Within r2SCAN, N on O's site with added H near the interface of amorphous Al2O3 on bixbyite In2O3(001) (7.2 Å into the bixbyite In2O3 from interface 1) (remark: one site in one model; the passivant doesn't stay bonded at the defect; not checked against measurements) is found to have an E_bind of H (isolated-atom reference, positive = stable against loss of the atom), same charge +2 with and without the atom of 3.26 eV and an E_bind of H (isolated-atom reference, positive = stable against loss of the atom), same charge +1 with and without the atom of 3.90 eV. Within r2SCAN + Boltzmann transport with a constant relaxation time, pyrite-type rhodium diselenide (structure optimized with r2SCAN) (remark: this method missed its lab check on Hall coefficients for a constant mean free path) is found to have an ordinary RH (295 K, B → 0) of -2.32 ×10⁻¹⁰ m³/C. the decomposition of chemisorbed or physisorbed SiCl3I to surface-bound SiCl3 and I on Co/Si-terminated CoSi(100) was studied in rev-vdW-DF2, where its breaking Si-I bond distance at the TS equals 2.60 Å, its imaginary frequency of the transition state (magnitude, rigid slab) equals 70 cm⁻¹, its net QTAIM charge on the adsorbate in the transition state equals -0.11 e and its E_ZPE(TS) − E_ZPE(IS) equals -0.02 eV. Within HSE06+rVV10 on r2SCAN+rVV10 geometries, isolated Ti atom on substrate-free 1H-WS2 single layer with a same-side S vacancy pair on nearest-neighbour sites of the upper face (remark: the same calculation in r2SCAN+rVV10 missed its lab check) is found to have an E_ads at the most favorable site, referenced to the isolated atom, positive for binding of 4.86 eV, a saddle-point energy for passing through, measured from the free-atom limit of -0.78 eV, an energy of the lowest-energy site referenced to the adatom on the pristine sheet of -3.21 eV and a transition-state energy of through-layer migration, adatom on the pristine layer as reference of 0.87 eV. the reaction SiCl3CH3* → CH3* + SiCl3* on Si-terminated C49-TiSi2(021) (axes a < c < b) was studied in RPBE//rev-vdW-DF2 (remark: the reactant is unbound in this method, so this means little), where its ETS − EIS, with the adsorbed reactant as initial state equals 2.18 eV. Within LDA on rescaled PBEsol geometries, the step along [1-11] on the (110) surface of RuAl [Pm-3m] (unreconstructed, one layer high, from the vicinal (5 4 -1) surface with terraces 10.9 Å wide) (remark: such dipoles came out smaller than the few measured ones) is found to have a step dipole moment per repeat unit (positive when it reduces the work function) of 0.087 D. Sr-doped m-Hf0.5Zr0.5O2 (P21/c), 9.38 cat% Sr, with 4.69% compensating O vacancies (0 GPa, Zr15Hf14Sr3O61 quasirandom supercell, single configuration) was studied in r2SCAN+rVV10 (remark: not checked against measurements), where its min(apc, bpc, cpc) equals 5.155 Å, its length of the middle pseudocubic axis equals 5.209 Å and its max(apc, bpc, cpc) equals 5.304 Å. F on O's site in amorphous In-Zn oxide (In:Zn = 1:2) (at an O site originally bonded to Zn at 1.95 Å, Zn at 2.03 Å, In at 2.12 Å, In at 2.51 Å, Fermi level at the conduction band minimum, against ½F2 and ½O2) was studied in r2SCAN (remark: a learned potential made the glass; not checked against measurements; one site in one model; in a larger cell the conduction band may take its electrons), where its E_f (q = -1) equals 0.57 eV. An In atom (neighbours O at 2.10, 2.13, 2.17, 2.17 and 2.19 Å; nearest metal In at 3.16 Å; 2.13 Å from the defect) at an O vacancy (charge +1; the missing O was bonded to 3 In; nearest metals In at 1.8 Å, In at 2.1 Å, In at 2.3 Å, In at 3.1 Å and Ga at 3.3 Å) in amorphous multicomponent oxide with In, Ga and Zn cations in a mole ratio of 2:1:1 was studied in r2SCAN (remark: not checked against measurements; a learned potential made the glass; it may ionize in a larger cell; this method's Ga and In couplings were 30 to 70% too small in two measured radicals; the isotropic part lacks core polarization; this form is never the stable one in HSE06), where its isotropic hyperfine constant A_iso of ¹¹⁵In equals 658 MHz, its ¹¹⁵In hyperfine interaction along the principal axis of weakest coupling equals 633 MHz, its ¹¹⁵In hyperfine coupling tensor principal component (intermediate in magnitude) equals 635 MHz and its principal hyperfine parameter Aii of ¹¹⁵In (largest in magnitude) equals 706 MHz. Mg_Zr in monoclinic zirconium oxide (charge 0, atom: Mg with 7 O at 2.04 to 2.36 Å, part of the defect) was studied in r2SCAN ΔSCF (remark: such values missed their lab check, which had only other elements; the frozen core may make Mg's shifts 10 to 20% too large), where its Mg 2p binding energy minus that of magnesium substituting for zirconium in charge state -2 equals 0.46 eV, its initial-state Mg 2p binding-energy shift with respect to the Mg_Zr defect with charge -2 equals 0.46 eV and its final-state component of the Mg 2p CLS (vs. Mg_Zr with q = -2) equals 0.00 eV. the gas-phase dissociation Sc(SiH3)Cl2⁺ (rearranged) → ScCl2 + SiH3⁺ was studied in ωB97M-V//ωB97X-D3(BJ) (remark: not checked against measurements; unsure, as CCSD(T) disagrees), where its energy change on dissociation at 0 K equals 2.52 eV. Within HSE06, interstitial Ru in monoclinic HfO2 [P21/c] (charge +1, spin 1/2, about Ci symmetry, nucleus: O with 4 Hf at 2.13 to 2.28 Å, 3.37 Å from the atom with the most spin, mean of 2 alike) is found to have a smallest-magnitude principal value of the ¹⁷O hyperfine tensor of -0.70 MHz, an oxygen-17 hyperfine interaction tensor eigenvalue with the middle absolute value of -0.74 MHz, a largest-magnitude principal value of the ¹⁷O hyperfine tensor of -2.71 MHz and a core contribution to the ¹⁷O Fermi contact term of 0.33 MHz.